Relaxed structures from a DFT study of the reaction N-H* + InCp → N-In* + CpH (first ligand exchange) on β-Si3N4(0001) with 6.0 NH2 and 6.0 NH per nm²

They can include metastable forms, forms that only their symmetry keeps from distorting, and reference structures, such as a clean host or a free molecule. Many lattices were held, and may come from another functional. Learned potentials proposed many of the starting structures, and made any amorphous part.

A slab (5 C, 50 H, 1 In, 69 N and 45 Si atoms), relaxed in r2SCAN+rVV10 with the first 60 atoms held:
170
Lattice="13.1581 0 0 -6.5791 11.3953 0 0 0 27.5" pbc="T T F"
H 10.907 0.976 6
H 6.859 1.361 6
H 1.971 1.461 6
H 4.328 4.775 6
H 0.28 5.159 6
H 8.55 5.26 6
H -2.251 8.573 6
H 6.859 8.958 6
H 1.971 9.058 6
H 4.546 1.866 6.36
H -0.657 2.727 6.36
H 9.268 3.005 6.359
H -2.033 5.664 6.36
H 5.922 6.525 6.36
H 2.69 6.803 6.359
H 4.546 9.463 6.36
H -0.657 10.323 6.36
H -3.89 10.602 6.359
N 8.772 0 7.197
Si 10.487 0.212 7.197
Si 7.731 1.378 7.197
Si 1.52 2.207 7.197
N -0.203 2.392 7.197
N 4.609 2.426 7.197
N 8.752 2.779 7.197
N 2.193 3.798 7.197
Si 3.908 4.011 7.197
Si 1.152 5.177 7.197
Si 8.099 6.006 7.197
N -1.97 6.225 7.197
N 6.376 6.19 7.197
N 2.173 6.577 7.197
N -4.386 7.597 7.197
Si -2.672 7.809 7.197
Si 7.731 8.975 7.197
Si 1.52 9.804 7.197
N -0.203 9.989 7.197
N 4.609 10.023 7.197
N -4.406 10.375 7.197
N 4.386 0 8.649
N 10.985 1.02 8.649
N 1.97 1.372 8.649
N 6.782 1.406 8.649
Si 5.059 1.591 8.649
Si -1.152 2.42 8.649
Si 9.251 3.586 8.649
N -2.193 3.798 8.649
N 4.406 4.818 8.649
N 0.203 5.205 8.649
N 8.549 5.171 8.649
Si -1.52 5.39 8.649
Si 5.427 6.218 8.649
Si 2.672 7.384 8.649
N 4.386 7.597 8.649
N -2.173 8.617 8.649
N 1.97 8.969 8.649
N 6.782 9.003 8.649
Si 5.059 9.188 8.649
Si -1.152 10.017 8.649
Si -3.908 11.183 8.649
N 8.771 -0.001 10.139
Si 10.493 0.201 10.105
Si 7.738 1.39 10.102
Si 1.504 2.208 10.102
N -0.22 2.392 10.096
N 4.618 2.413 10.094
N 8.759 2.792 10.095
N 2.193 3.799 10.132
Si 3.914 3.998 10.101
Si 1.159 5.189 10.101
Si 8.086 6.006 10.101
N -1.963 6.211 10.095
N 6.361 6.19 10.093
N 2.18 6.591 10.093
N -4.386 7.597 10.132
Si -2.665 7.797 10.102
Si 7.738 8.988 10.102
Si 1.506 9.804 10.103
N -0.219 9.988 10.094
N 4.617 10.011 10.092
N -4.399 10.39 10.094
N 4.385 0.001 11.645
N 10.986 1.003 11.556
N 1.951 1.377 11.556
N 6.796 1.42 11.557
Si 5.075 1.587 11.555
Si -1.165 2.404 11.559
Si 9.245 3.599 11.557
N 4.414 4.801 11.553
N 0.215 5.221 11.555
N 8.53 5.173 11.556
Si -1.505 5.384 11.556
Si 5.417 6.208 11.553
Si 2.672 7.4 11.551
N 4.388 7.598 11.641
N -2.167 8.6 11.556
N 1.951 8.972 11.559
N 6.795 9.018 11.554
Si 5.074 9.187 11.553
Si -1.164 10.007 11.554
Si -3.913 11.2 11.555
N 10.964 3.798 11.653
N -0.153 2.426 12.936
N 4.56 2.453 12.934
N 8.752 2.722 12.941
N 6.42 6.223 12.936
N -2.02 6.251 12.938
N 2.192 6.512 12.929
N -0.158 10.026 12.934
N 4.557 10.05 12.928
N -4.405 10.324 12.937
Si 10.5 0.242 13.047
Si 7.718 1.362 13.023
Si 1.538 2.209 13.02
Si 3.9 4.025 13.015
Si 1.151 5.159 13.01
Si 8.113 6.01 13.013
Si -2.684 7.826 13.017
Si 7.722 8.963 13.017
Si 1.536 9.803 13.022
N 8.771 0 13.22
N 2.197 3.797 13.181
N -4.388 7.598 13.18
H 4.14 1.818 13.614
H 9.52 2.65 13.612
H -0.501 3.083 13.634
H -2.449 5.619 13.615
H 2.963 6.445 13.597
H 6.084 6.909 13.613
H 4.163 9.42 13.627
H -3.649 10.281 13.622
H -0.502 10.709 13.61
N 6.697 1.306 14.415
N 2.105 1.378 14.425
N 4.339 4.932 14.419
N 0.152 5.115 14.422
N 8.671 5.175 14.423
N -2.24 8.725 14.424
N 2.07 8.939 14.422
N 6.718 8.894 14.422
N 10.889 1.065 14.486
H 8.349 4.223 14.549
H -0.512 5.876 14.512
H 1.818 7.958 14.45
H 1.782 0.431 14.572
H 11.859 1.335 14.607
H 6.031 2.053 14.552
H 5.318 5.149 14.551
H -1.259 8.934 14.556
H 6.058 9.649 14.558
H 7.107 0.994 15.286
H 2.077 1.92 15.279
H 3.904 4.624 15.279
H 0.676 4.986 15.28
H 8.585 5.711 15.277
H -2.676 8.414 15.282
H 7.207 8.67 15.28
H 1.848 9.389 15.304
H 10.811 3.764 15.515
In 9.717 0.379 16.127
H -0.129 2.737 16.584
C -2.079 3.916 16.572
H -1.675 4.938 16.607
C -1.098 2.895 17.04
H 9.002 4.309 17.441
C 9.914 3.728 17.485
C 11.524 2.206 18.072
C 10.187 2.729 18.352
H 11.998 1.398 18.619
H 9.532 2.356 19.13

A slab (5 C, 50 H, 1 In, 69 N and 45 Si atoms), relaxed in r2SCAN+rVV10 with the first 60 atoms held:
170
Lattice="13.1581 0 0 -6.5791 11.3953 0 0 0 27.5" pbc="T T F"
H 10.907 0.976 6
H 6.859 1.361 6
H 1.971 1.461 6
H 4.328 4.775 6
H 0.28 5.159 6
H 8.55 5.26 6
H -2.251 8.573 6
H 6.859 8.958 6
H 1.971 9.058 6
H 4.546 1.866 6.36
H -0.657 2.727 6.36
H 9.268 3.005 6.359
H -2.033 5.664 6.36
H 5.922 6.525 6.36
H 2.69 6.803 6.359
H 4.546 9.463 6.36
H -0.657 10.323 6.36
H -3.89 10.602 6.359
N 8.772 0 7.197
Si 10.487 0.212 7.197
Si 7.731 1.378 7.197
Si 1.52 2.207 7.197
N -0.203 2.392 7.197
N 4.609 2.426 7.197
N 8.752 2.779 7.197
N 2.193 3.798 7.197
Si 3.908 4.011 7.197
Si 1.152 5.177 7.197
Si 8.099 6.006 7.197
N -1.97 6.225 7.197
N 6.376 6.19 7.197
N 2.173 6.577 7.197
N -4.386 7.597 7.197
Si -2.672 7.809 7.197
Si 7.731 8.975 7.197
Si 1.52 9.804 7.197
N -0.203 9.989 7.197
N 4.609 10.023 7.197
N -4.406 10.375 7.197
N 4.386 0 8.649
N 10.985 1.02 8.649
N 1.97 1.372 8.649
N 6.782 1.406 8.649
Si 5.059 1.591 8.649
Si -1.152 2.42 8.649
Si 9.251 3.586 8.649
N -2.193 3.798 8.649
N 4.406 4.818 8.649
N 0.203 5.205 8.649
N 8.549 5.171 8.649
Si -1.52 5.39 8.649
Si 5.427 6.218 8.649
Si 2.672 7.384 8.649
N 4.386 7.597 8.649
N -2.173 8.617 8.649
N 1.97 8.969 8.649
N 6.782 9.003 8.649
Si 5.059 9.188 8.649
Si -1.152 10.017 8.649
Si -3.908 11.183 8.649
Si 10.492 0.2 10.098
Si 7.737 1.385 10.101
Si 1.506 2.208 10.101
N -0.219 2.392 10.093
N 4.618 2.413 10.095
N 8.759 2.791 10.098
N 2.193 3.799 10.13
Si 3.914 3.998 10.102
Si 1.16 5.19 10.101
Si 8.086 6.011 10.1
N -1.962 6.212 10.095
N 6.361 6.191 10.094
N 2.181 6.592 10.095
N -4.385 7.601 10.129
Si -2.664 7.799 10.102
Si 7.737 8.989 10.102
Si 1.505 9.804 10.101
N -0.219 9.988 10.094
N 4.62 10.01 10.096
N -4.399 10.39 10.095
N 2.193 11.394 10.125
N 10.985 1.006 11.549
N 4.386 0 11.649
N 1.955 1.376 11.554
N 6.795 1.405 11.552
Si 5.077 1.586 11.556
Si -1.163 2.408 11.554
Si 9.247 3.609 11.551
N 4.411 4.803 11.554
N 0.217 5.218 11.555
N 8.541 5.186 11.554
Si -1.501 5.387 11.554
Si 5.413 6.208 11.554
Si 2.666 7.403 11.557
N 4.386 7.599 11.649
N -2.166 8.6 11.556
N 1.954 8.977 11.555
N 6.796 9.016 11.558
Si 5.076 9.185 11.559
Si -1.16 10.006 11.557
Si -3.911 11.198 11.557
N -2.192 3.801 11.652
N -0.149 2.43 12.928
N 4.569 2.456 12.937
N 8.722 2.738 12.924
N 6.419 6.214 12.936
N -2.013 6.254 12.937
N 2.169 6.527 12.937
N -0.155 10.014 12.939
N 4.571 10.052 12.944
N -4.406 10.323 12.939
Si 10.473 0.22 13.011
Si 7.715 1.362 13.022
Si 1.544 2.211 13.015
Si 3.902 4.028 13.02
Si 1.147 5.161 13.017
Si 8.112 6.016 13.014
Si -2.678 7.828 13.02
Si 7.723 8.96 13.023
Si 1.541 9.808 13.021
N 8.772 0.009 13.164
N 2.197 3.8 13.179
N -4.381 7.598 13.179
H 4.151 1.823 13.621
H -0.48 3.106 13.617
H -2.387 5.614 13.636
H 2.924 6.488 13.624
H 6.083 6.896 13.619
H 4.14 9.421 13.623
H -3.647 10.278 13.621
H -0.499 10.682 13.629
H 9.177 3.061 13.768
N 6.734 1.304 14.435
N 2.102 1.379 14.421
N 4.332 4.933 14.425
N 0.142 5.088 14.426
N 8.626 5.173 14.445
N -2.24 8.726 14.427
N 6.725 8.874 14.427
N 2.114 8.987 14.421
N 11.043 0.957 14.483
H 12.059 1.025 14.48
H 1.803 0.423 14.56
H 10.714 1.905 14.633
H 6.047 2.032 14.576
H 5.306 5.158 14.572
H -0.493 5.862 14.574
H 1.803 8.041 14.589
H -1.261 8.932 14.574
H 6.036 9.597 14.578
H 8.063 4.379 14.728
H 8.758 5.779 15.246
H 7.209 1.057 15.294
H 2.061 1.913 15.279
H 3.883 4.636 15.281
H 0.643 4.866 15.277
H -2.693 8.436 15.283
H 7.203 8.628 15.283
H 2.138 9.537 15.272
H 10.16 3.559 15.895
C 9.956 3.088 16.849
In 9.812 0.462 16.946
H 7.725 3.128 16.963
C 8.675 2.889 17.426
H -1.158 2.738 17.674
C 10.926 2.671 17.794
C 8.858 2.377 18.733
C 10.238 2.239 18.961
H 8.069 2.117 19.426
H 10.703 1.875 19.868

A slab (5 C, 50 H, 1 In, 69 N and 45 Si atoms), relaxed in r2SCAN+rVV10 with the first 60 atoms held:
170
Lattice="13.1581 0 0 -6.5791 11.3953 0 0 0 27.5" pbc="T T F"
H 10.907 0.976 6
H 6.859 1.361 6
H 1.971 1.461 6
H 4.328 4.775 6
H 0.28 5.159 6
H 8.55 5.26 6
H -2.251 8.573 6
H 6.859 8.958 6
H 1.971 9.058 6
H 4.546 1.866 6.36
H -0.657 2.727 6.36
H 9.268 3.005 6.359
H -2.033 5.664 6.36
H 5.922 6.525 6.36
H 2.69 6.803 6.359
H 4.546 9.463 6.36
H -0.657 10.323 6.36
H -3.89 10.602 6.359
N 8.772 0 7.197
Si 10.487 0.212 7.197
Si 7.731 1.378 7.197
Si 1.52 2.207 7.197
N -0.203 2.392 7.197
N 4.609 2.426 7.197
N 8.752 2.779 7.197
N 2.193 3.798 7.197
Si 3.908 4.011 7.197
Si 1.152 5.177 7.197
Si 8.099 6.006 7.197
N -1.97 6.225 7.197
N 6.376 6.19 7.197
N 2.173 6.577 7.197
N -4.386 7.597 7.197
Si -2.672 7.809 7.197
Si 7.731 8.975 7.197
Si 1.52 9.804 7.197
N -0.203 9.989 7.197
N 4.609 10.023 7.197
N -4.406 10.375 7.197
N 4.386 0 8.649
N 10.985 1.02 8.649
N 1.97 1.372 8.649
N 6.782 1.406 8.649
Si 5.059 1.591 8.649
Si -1.152 2.42 8.649
Si 9.251 3.586 8.649
N -2.193 3.798 8.649
N 4.406 4.818 8.649
N 0.203 5.205 8.649
N 8.549 5.171 8.649
Si -1.52 5.39 8.649
Si 5.427 6.218 8.649
Si 2.672 7.384 8.649
N 4.386 7.597 8.649
N -2.173 8.617 8.649
N 1.97 8.969 8.649
N 6.782 9.003 8.649
Si 5.059 9.188 8.649
Si -1.152 10.017 8.649
Si -3.908 11.183 8.649
N 8.773 -0.001 10.133
Si 10.492 0.2 10.099
Si 7.737 1.388 10.103
Si 1.505 2.208 10.103
N -0.221 2.39 10.096
N 4.619 2.413 10.095
N 8.76 2.791 10.098
N 2.192 3.798 10.131
Si 3.913 3.997 10.102
Si 1.16 5.189 10.101
Si 8.085 6.01 10.099
N -1.962 6.212 10.094
N 6.36 6.189 10.092
N 2.179 6.591 10.093
N -4.386 7.6 10.128
Si -2.665 7.798 10.101
Si 7.739 8.989 10.101
Si 1.505 9.804 10.102
N -0.219 9.991 10.094
N 4.618 10.011 10.094
N -4.399 10.391 10.095
N 4.384 0.002 11.646
N 10.988 1.002 11.556
N 1.948 1.376 11.557
N 6.798 1.412 11.559
Si 5.077 1.588 11.559
Si -1.164 2.411 11.557
Si 9.246 3.609 11.553
N 4.41 4.799 11.554
N 0.217 5.218 11.555
N 8.536 5.183 11.553
Si -1.501 5.388 11.555
Si 5.412 6.204 11.551
Si 2.666 7.402 11.555
N 4.385 7.596 11.639
N -2.166 8.601 11.553
N 1.95 8.975 11.557
N 6.796 9.018 11.554
Si 5.077 9.178 11.551
Si -1.164 10.009 11.555
Si -3.914 11.199 11.557
N -2.194 3.801 11.651
N -0.159 2.428 12.941
N 4.565 2.453 12.94
N 8.738 2.731 12.931
N 6.416 6.218 12.93
N -2.016 6.255 12.935
N 2.178 6.522 12.933
N -0.159 10.023 12.935
N 4.562 10.038 12.935
N -4.408 10.324 12.939
Si 10.466 0.204 13.002
Si 7.718 1.363 13.03
Si 1.539 2.211 13.021
Si 3.899 4.026 13.021
Si 1.147 5.163 13.018
Si 8.109 6.018 13.011
Si -2.679 7.828 13.017
Si 7.723 8.96 13.02
Si 1.531 9.802 13.024
N 8.771 0.002 13.188
N 2.193 3.799 13.179
N -4.382 7.6 13.169
H 4.146 1.821 13.625
H -0.483 3.119 13.622
H -2.421 5.618 13.621
H 2.937 6.473 13.615
H 6.08 6.897 13.615
H 4.139 9.403 13.616
H -3.648 10.274 13.62
H -0.503 10.691 13.627
H 9.3 2.954 13.745
H 12.076 1.146 14.341
N 6.734 1.3 14.442
N 2.093 1.376 14.426
N 4.333 4.933 14.422
N 0.143 5.098 14.419
N 8.637 5.191 14.429
N -2.243 8.728 14.423
N 6.726 8.86 14.421
N 2.089 8.961 14.417
N 11.086 0.924 14.479
H 1.799 8.002 14.545
H 1.799 0.416 14.55
H 6.05 2.032 14.578
H 5.309 5.155 14.563
H -0.513 5.853 14.565
H -1.264 8.931 14.57
H 6.021 9.563 14.587
H 8.184 4.32 14.668
H 10.67 1.803 14.804
H 7.236 1.089 15.296
H 2.016 1.9 15.289
H 3.891 4.635 15.281
H 0.616 4.851 15.279
H 8.729 5.769 15.255
H -2.692 8.429 15.279
H 7.191 8.594 15.278
H 2.074 9.477 15.288
H -2.375 4.131 15.503
C 10.71 3.38 16.279
H 8.515 2.988 16.401
In 4.318 11.126 16.561
C 9.523 2.771 16.736
H -0.327 3.095 16.883
C -1.372 2.831 16.999
C 9.856 1.852 17.753
C 11.275 1.895 17.922
H 9.156 1.332 18.397
H 11.832 1.42 18.722

A slab (5 C, 50 H, 1 In, 69 N and 45 Si atoms), relaxed in r2SCAN+rVV10 with the first 60 atoms held:
170
Lattice="13.1581 0 0 -6.5791 11.3953 0 0 0 27.5" pbc="T T F"
H 10.907 0.976 6
H 6.859 1.361 6
H 1.971 1.461 6
H 4.328 4.775 6
H 0.28 5.159 6
H 8.55 5.26 6
H -2.251 8.573 6
H 6.859 8.958 6
H 1.971 9.058 6
H 4.546 1.866 6.36
H -0.657 2.727 6.36
H 9.268 3.005 6.359
H -2.033 5.664 6.36
H 5.922 6.525 6.36
H 2.69 6.803 6.359
H 4.546 9.463 6.36
H -0.657 10.323 6.36
H -3.89 10.602 6.359
N 8.772 0 7.197
Si 10.487 0.212 7.197
Si 7.731 1.378 7.197
Si 1.52 2.207 7.197
N -0.203 2.392 7.197
N 4.609 2.426 7.197
N 8.752 2.779 7.197
N 2.193 3.798 7.197
Si 3.908 4.011 7.197
Si 1.152 5.177 7.197
Si 8.099 6.006 7.197
N -1.97 6.225 7.197
N 6.376 6.19 7.197
N 2.173 6.577 7.197
N -4.386 7.597 7.197
Si -2.672 7.809 7.197
Si 7.731 8.975 7.197
Si 1.52 9.804 7.197
N -0.203 9.989 7.197
N 4.609 10.023 7.197
N -4.406 10.375 7.197
N 4.386 0 8.649
N 10.985 1.02 8.649
N 1.97 1.372 8.649
N 6.782 1.406 8.649
Si 5.059 1.591 8.649
Si -1.152 2.42 8.649
Si 9.251 3.586 8.649
N -2.193 3.798 8.649
N 4.406 4.818 8.649
N 0.203 5.205 8.649
N 8.549 5.171 8.649
Si -1.52 5.39 8.649
Si 5.427 6.218 8.649
Si 2.672 7.384 8.649
N 4.386 7.597 8.649
N -2.173 8.617 8.649
N 1.97 8.969 8.649
N 6.782 9.003 8.649
Si 5.059 9.188 8.649
Si -1.152 10.017 8.649
Si -3.908 11.183 8.649
N 8.773 -0.001 10.131
Si 10.493 0.2 10.099
Si 7.737 1.387 10.103
Si 1.505 2.208 10.102
N -0.221 2.391 10.096
N 4.62 2.413 10.096
N 8.76 2.791 10.099
N 2.192 3.798 10.13
Si 3.914 3.997 10.102
Si 1.159 5.189 10.101
Si 8.086 6.01 10.099
N -1.962 6.212 10.094
N 6.36 6.19 10.093
N 2.179 6.591 10.094
N -4.386 7.6 10.127
Si -2.665 7.798 10.101
Si 7.739 8.989 10.101
Si 1.505 9.804 10.102
N -0.219 9.991 10.094
N 4.619 10.011 10.094
N -4.399 10.391 10.095
N 4.385 0.002 11.647
N 10.988 1.002 11.556
N 1.95 1.377 11.556
N 6.798 1.411 11.558
Si 5.077 1.588 11.558
Si -1.164 2.411 11.557
Si 9.245 3.609 11.554
N 4.41 4.8 11.554
N 0.217 5.217 11.555
N 8.537 5.183 11.553
Si -1.502 5.388 11.555
Si 5.413 6.205 11.552
Si 2.665 7.402 11.555
N 4.384 7.595 11.642
N -2.166 8.602 11.553
N 1.951 8.975 11.556
N 6.796 9.018 11.555
Si 5.077 9.178 11.552
Si -1.164 10.008 11.555
Si -3.913 11.2 11.557
N -2.194 3.801 11.652
N -0.157 2.427 12.94
N 4.567 2.454 12.94
N 8.735 2.731 12.931
N 6.418 6.217 12.93
N -2.014 6.256 12.936
N 2.175 6.522 12.934
N -0.159 10.021 12.935
N 4.563 10.039 12.936
N -4.409 10.325 12.94
Si 10.467 0.204 13.004
Si 7.717 1.362 13.029
Si 1.541 2.211 13.02
Si 3.9 4.026 13.021
Si 1.146 5.162 13.018
Si 8.11 6.019 13.011
Si -2.679 7.829 13.017
Si 7.723 8.961 13.02
Si 1.532 9.802 13.024
N 8.772 0.002 13.187
N 2.195 3.799 13.179
N -4.381 7.601 13.17
H 4.15 1.821 13.624
H -0.481 3.12 13.619
H -2.417 5.619 13.623
H 2.932 6.478 13.618
H 6.08 6.895 13.616
H 4.139 9.404 13.616
H -3.65 10.278 13.622
H -0.503 10.688 13.627
H 9.295 2.956 13.746
H 12.074 1.151 14.347
N 6.733 1.294 14.441
N 2.097 1.378 14.425
N 4.334 4.933 14.423
N 0.143 5.091 14.421
N 8.642 5.191 14.429
N -2.243 8.73 14.423
N 6.726 8.863 14.422
N 2.09 8.963 14.418
N 11.085 0.926 14.482
H 1.798 0.421 14.559
H 6.052 2.027 14.585
H 5.31 5.153 14.565
H -0.511 5.846 14.572
H 1.792 8.007 14.554
H -1.264 8.931 14.572
H 6.025 9.571 14.588
H 8.184 4.323 14.669
H 10.661 1.801 14.805
H 7.233 1.069 15.293
H 2.038 1.909 15.284
H 3.89 4.634 15.282
H 0.617 4.837 15.278
H 8.737 5.769 15.254
H -2.694 8.434 15.279
H 7.193 8.599 15.279
H 2.093 9.484 15.286
H 10.782 4.092 15.55
H 8.46 2.953 16.308
C 10.658 3.345 16.324
In 4.307 11.136 16.581
C 9.444 2.739 16.709
C -1.472 2.799 17.114
H -0.423 3.069 17.072
C 9.711 1.825 17.75
C 11.115 1.87 18.011
H 8.971 1.303 18.345
H 11.618 1.401 18.849

A slab (5 C, 50 H, 1 In, 69 N and 45 Si atoms), relaxed in r2SCAN+rVV10 with the first 60 atoms held:
170
Lattice="13.1581 0 0 -6.5791 11.3953 0 0 0 27.5" pbc="T T F"
H 10.907 0.976 6
H 6.859 1.361 6
H 1.971 1.461 6
H 4.328 4.775 6
H 0.28 5.159 6
H 8.55 5.26 6
H -2.251 8.573 6
H 6.859 8.958 6
H 1.971 9.058 6
H 4.546 1.866 6.36
H -0.657 2.727 6.36
H 9.268 3.005 6.359
H -2.033 5.664 6.36
H 5.922 6.525 6.36
H 2.69 6.803 6.359
H 4.546 9.463 6.36
H -0.657 10.323 6.36
H -3.89 10.602 6.359
N 8.772 0 7.197
Si 10.487 0.212 7.197
Si 7.731 1.378 7.197
Si 1.52 2.207 7.197
N -0.203 2.392 7.197
N 4.609 2.426 7.197
N 8.752 2.779 7.197
N 2.193 3.798 7.197
Si 3.908 4.011 7.197
Si 1.152 5.177 7.197
Si 8.099 6.006 7.197
N -1.97 6.225 7.197
N 6.376 6.19 7.197
N 2.173 6.577 7.197
N -4.386 7.597 7.197
Si -2.672 7.809 7.197
Si 7.731 8.975 7.197
Si 1.52 9.804 7.197
N -0.203 9.989 7.197
N 4.609 10.023 7.197
N -4.406 10.375 7.197
N 4.386 0 8.649
N 10.985 1.02 8.649
N 1.97 1.372 8.649
N 6.782 1.406 8.649
Si 5.059 1.591 8.649
Si -1.152 2.42 8.649
Si 9.251 3.586 8.649
N -2.193 3.798 8.649
N 4.406 4.818 8.649
N 0.203 5.205 8.649
N 8.549 5.171 8.649
Si -1.52 5.39 8.649
Si 5.427 6.218 8.649
Si 2.672 7.384 8.649
N 4.386 7.597 8.649
N -2.173 8.617 8.649
N 1.97 8.969 8.649
N 6.782 9.003 8.649
Si 5.059 9.188 8.649
Si -1.152 10.017 8.649
Si -3.908 11.183 8.649
Si 10.492 0.2 10.098
Si 7.737 1.385 10.101
Si 1.506 2.208 10.101
N -0.219 2.392 10.093
N 4.618 2.413 10.095
N 8.759 2.791 10.098
N 2.193 3.799 10.13
Si 3.914 3.998 10.102
Si 1.16 5.19 10.101
Si 8.086 6.011 10.1
N -1.962 6.212 10.095
N 6.361 6.191 10.094
N 2.181 6.592 10.095
N -4.386 7.601 10.129
Si -2.665 7.799 10.102
Si 7.737 8.989 10.103
Si 1.505 9.804 10.101
N -0.219 9.988 10.094
N 4.62 10.011 10.096
N -4.399 10.39 10.095
N 2.193 11.394 10.124
N 10.984 1.006 11.549
N 4.386 -0.001 11.649
N 1.954 1.376 11.554
N 6.794 1.405 11.552
Si 5.076 1.586 11.556
Si -1.164 2.408 11.554
Si 9.246 3.609 11.551
N 4.411 4.803 11.555
N 0.217 5.218 11.555
N 8.541 5.186 11.554
Si -1.501 5.387 11.554
Si 5.414 6.208 11.554
Si 2.666 7.403 11.558
N 4.386 7.599 11.649
N -2.166 8.6 11.556
N 1.954 8.977 11.555
N 6.796 9.016 11.558
Si 5.076 9.186 11.559
Si -1.161 10.006 11.557
Si -3.911 11.198 11.557
N -2.193 3.801 11.652
N -0.15 2.429 12.929
N 4.568 2.455 12.937
N 8.72 2.738 12.925
N 6.42 6.215 12.936
N -2.013 6.254 12.937
N 2.169 6.526 12.938
N -0.155 10.013 12.938
N 4.572 10.053 12.945
N -4.405 10.322 12.939
Si 10.472 0.221 13.011
Si 7.713 1.361 13.022
Si 1.543 2.211 13.015
Si 3.901 4.028 13.02
Si 1.146 5.161 13.017
Si 8.112 6.016 13.014
Si -2.677 7.828 13.02
Si 7.724 8.96 13.023
Si 1.54 9.808 13.021
N 8.771 0.009 13.164
N 2.197 3.8 13.18
N -4.381 7.598 13.179
H 4.149 1.822 13.62
H -0.481 3.106 13.618
H -2.387 5.614 13.636
H 2.923 6.487 13.625
H 6.084 6.896 13.619
H 4.141 9.422 13.623
H -3.646 10.277 13.621
H -0.499 10.682 13.628
H 9.178 3.06 13.767
N 6.73 1.3 14.433
N 2.101 1.379 14.421
N 4.334 4.932 14.425
N 0.141 5.087 14.426
N 8.629 5.173 14.444
N -2.24 8.726 14.427
N 6.725 8.875 14.427
N 2.115 8.987 14.421
N 11.039 0.96 14.483
H 12.055 1.031 14.481
H 1.804 0.422 14.558
H 10.708 1.907 14.633
H 6.042 2.027 14.573
H 5.308 5.158 14.568
H -0.493 5.86 14.575
H 1.804 8.041 14.588
H -1.261 8.932 14.573
H 6.034 9.597 14.578
H 8.07 4.377 14.724
H 8.755 5.779 15.247
H 7.205 1.053 15.292
H 2.055 1.911 15.28
H 3.89 4.631 15.283
H 0.642 4.862 15.277
H -2.692 8.434 15.283
H 7.2 8.627 15.284
H 2.139 9.536 15.272
H 10.21 3.553 15.946
H 7.706 3.089 16.826
C 9.941 3.078 16.882
In 9.8 0.448 16.952
C 8.622 2.858 17.357
H -1.239 2.746 17.858
C 10.84 2.667 17.896
C 8.711 2.342 18.673
C 10.072 2.222 19.005
H 7.875 2.067 19.302
H 10.47 1.855 19.942
